Simulation summary

tetragonal AgKSe (100) (P4/nmm, no. 129), terminated by a half-occupied layer of AgKSe over AgKSe, from the bulk band edges by HSE06 -> ionisation energy 4.42 eV
CuMg5O6 (C2/m), (021) surface, ending in half a plane of O over half a plane of Cu, half a plane of O and Mg, from the bulk band edges by HSE06 -> ionisation energy 6.33 eV
tetragonal GeS2 (germanium disulphide) (I-42d, no. 122), (001)-oriented surface, terminated by a half-occupied layer of Ge over 2 S, from the bulk band edges by HSE06 -> ionisation energy 7.25 eV
BaSn3O4 (P-62c), (21-30) surface, ending in Sn over Sn, 2 O (out of Sn2O2), BaO (out of BaSnO), BaO, Sn, Sn, SnO2 (out of Sn2O2) and 2 O, from the bulk band edges by r²SCAN -> ionisation energy 4.86 eV
triclinic Nb3MgBi6O18 (100) (P1, no. 1), terminated by O over O, Bi and MgO2, from the bulk band edges by HSE06 -> ionisation energy 6.83 eV
tetragonal Bi3O2Se3 (001) (I4/mmm, no. 139), terminated by Se over Bi, from the bulk band edges by r²SCAN+rVV10 -> ionisation energy 5.07 eV
rhombohedral VCu3TeS3 (11-20) (R3m, no. 160), terminated by Cu over S, from the bulk band edges by r²SCAN -> ionisation energy 4.59 eV
monoclinic Ta2MnZn2O8 (100) (C2/c, no. 15), terminated by Zn over O, from the bulk band edges by r²SCAN+U -> ionisation energy 5.04 eV
orthorhombic MnNaK2O4 (101) (Fddd, no. 70), terminated by K over Na, from the bulk band edges by r²SCAN+U -> ionisation energy 2.92 eV
tetragonal Bi2Pt4Ti3Sb2 (101) (I-42m, no. 121), terminated by a half-occupied layer of Bi over Pt, from the bulk band edges by r²SCAN -> ionisation energy 4.52 eV
rock-salt chromium(III) nitride (311) (Fm-3m, no. 225), terminated by a half-occupied layer of N over Cr, from the bulk band edges by r²SCAN -> ionisation energy 4.95 eV
orthorhombic ordered PbZr0.2Ti0.8O3 (150) (Cmm2, no. 35), terminated by ZrTi4O10 over Pb5O5, from the bulk band edges by HSE06 -> ionisation energy 5.89 eV
orthorhombic SnBa2 (001) (Pnma, no. 62), terminated by Ba over Sn, from the bulk band edges by HSE06 -> ionisation energy 2.21 eV
TlBi2Cl7 (P-1), (10-1) surface, ending in Cl over Cl and 3 Cl, from the bulk band edges by HSE06 -> ionisation energy 7.86 eV
Mg3CdSe4 (P-43m), (110) surface, ending in Mg2Se2 over MgCdSe2, from the bulk band edges by r²SCAN+rVV10 -> ionisation energy 6.40 eV
C40 chromium disilicide (10-10) (P6222, no. 180), terminated by a half-occupied layer of Cr over 2 Si, from the bulk band edges by r²SCAN -> ionisation energy 4.04 eV
AgCuAl2Te4 (I-4), (102) surface, ending in Te over AgCuAl2Te3, from the bulk band edges by HSE06 -> ionisation energy 5.50 eV
trigonal W3RbCl9 (10-10) (P-3, no. 147), terminated by 2 Cl over Cl, from the bulk band edges by r²SCAN+U -> ionisation energy 6.54 eV
monoclinic FeNbO4 (P2/c), (011) surface, ending in O over Fe, from the bulk band edges by r²SCAN+U -> ionisation energy 6.79 eV
orthorhombic ordered Ga0.2Al0.8Sb (010) (Imm2, no. 44), terminated by GaSb over AlSb, from the bulk band edges by HSE06 -> ionisation energy 5.10 eV
monoclinic dibarium magnesium disilicate (110), terminated by O over O and Si, from the bulk band edges by r²SCAN -> ionisation energy 6.43 eV
Cs2WS4 (Pnma), (100) surface, ending in CsS2 over S, half a plane of W and CsS, from the bulk band edges by r²SCAN+rVV10 -> ionisation energy 5.87 eV
tetragonal FeAl3 (iron trialuminide) (P42/mnm, no. 136), (101)-oriented surface, terminated by a half-occupied layer of Al over Fe, from the bulk band edges by HSE06 -> ionisation energy 4.74 eV
monoclinic LiN3 (lithium azide) (C2/m, no. 12), (100)-oriented surface, terminated by N over LiN, from the bulk band edges by HSE06 -> ionisation energy 6.79 eV
AgAlSeS (Cc), (110) surface, ending in S over Al, from the bulk band edges by HSE06 -> ionisation energy 6.69 eV
orthorhombic Mg3V2O8 (magnesium orthovanadate) (Cmce, no. 64), (110)-oriented surface, terminated by O over a half-occupied layer of O and MgVO, from the bulk band edges by r²SCAN -> ionisation energy 8.22 eV
β-YPS (110), terminated by 2 O over Y, from the bulk band edges by HSE06 -> ionisation energy 7.83 eV
rhombohedral AgVS2O8 (10-14) (R-3, no. 148), terminated by O over O and O, from the bulk band edges by HSE06 -> ionisation energy 7.88 eV
rhombohedral BiKSe2 (10-14) (R-3m, no. 166), terminated by Se over KBi, from the bulk band edges by r²SCAN+rVV10 -> ionisation energy 4.89 eV
monoclinic MoCrGa2O6 (001) (C2/c, no. 15), terminated by 3 O over Ga, from the bulk band edges by r²SCAN+U -> ionisation energy 5.81 eV
monoclinic monocalcium gallate (001), terminated by 2 O over O, O, CaGa, CaGa, Ga, Ga, O, O, 2 O, 2 O, O, O, Ga, Ga, CaGa and Ga, from the bulk band edges by r²SCAN -> ionisation energy 7.21 eV
stannite ZnCu2SiTe4 (110), terminated by Cu2Te2 over ZnSiTe2, from the bulk band edges by HSE06 -> ionisation energy 5.64 eV